Simulation summary

Formula & Symmetry & System & Functional & Remark & Result \\
\hline
gamma′-Pt₃Al & - & - & HSE & - & density of states within about 0.2 eV of the Fermi level 0.506 states/eV per atom; mean Fermi velocity 5.258 10⁵ m/s \\
tin carbide (SnC) & P3m1 & - & PBEsol+D3(BJ) & doubtful: it includes the strain energy of another functional's geometry & formation energy 0.69 eV/atom \\
intermetallic TiZnAl & P6₃/mmc & - & r2SCAN+D3(BJ)-ATM & doubtful & density of states within about 0.2 eV of the Fermi level 0.473 states/eV per atom \\
intermetallic NbIr₂ & Cmcm & - & DFT-LDA & doubtful: it includes the strain energy of another functional's geometry & formation energy -0.48 eV/atom \\
C4H8N10O8 & P-1 & - & HSE06+D3(BJ) & - & theoretical smallest direct gap 3.789 eV \\
CaPbSeS & P4mm & - & SevenNet-0 (machine-learned potential) & - & elastic constant C44 16.56 GPa; Poisson's ratio (Hill average) 0.289; longitudinal speed of sound in a polycrystal 3.847 km/s; transverse speed of sound in a polycrystal 2.094 km/s; elastic Debye temperature 232.1 K \\
intermetallic Co₅Al & P6̄2m & at p = 8 GPa & r²SCAN & - & density of states within about 0.2 eV of the Fermi level 0.676 states/eV per atom; spin polarisation near the Fermi level -57.87 %; largest spin moment on one atom 1.754 μB \\
intermetallic LaPd & P6₃/mmc & - & DFT-LDA & - & volume 25.0 Å³/atom \\